When monoclinic CsUTe₂Cl (space group No. 11) is calculated with r2SCAN+rVV10, the b-axis hole mass mh,b is 3.1 mₑ.